Simulation summary

## Np3 O12 Pt1 Rb2 in R-3m
r2SCAN results
mean electron effective mass: 2.10 electron masses

## Au3 Ba2 Sr1 in P-3m1
r2SCAN results
wavelength (dip in reflectance): 440 nm
reflectance (dip in reflectance): 13 %

## Na3 O6 Ru1 Sc2 in C2/m
r2SCAN results
nearest neighbours (Ru–O): 2.12 Å
nearest neighbours (Sc–O): 2.12 Å
nearest neighbours (Na–O): 2.37 Å

## Cl6 Er1 In2 Li1 in P21/c
r²SCAN+rVV10 results
distance to the next valence band: 0.00 eV